DFT results

HfZrN2 in P-6m2, No. 187 by PET-MAD-S 1.6 (machine-learned potential) → B0 224 GPa